Simulation summary

At the r2SCAN level, an interstitial F atom (F_i) in anatase (TiO2) (remark: the guest may have taken a host atom's site) shows a closest fluorine–titanium distance, charge state +2 of 2.06 Å and a closest fluorine–titanium distance, charge state +1 of 2.05 Å.